Calculated properties

Task: estimate the SevenNet-l3i5 (machine-learned potential) result for Al6As5P (space group P31m).
Answer: shear modulus (Hill average) 32.24 GPa, Young's modulus (Hill average) 83.75 GPa, highest zone-centre vibration of the computed cell 395.4 cm⁻¹ and energy of mixing from AlP and AlAs in the P63mc structure -0.638 meV/atom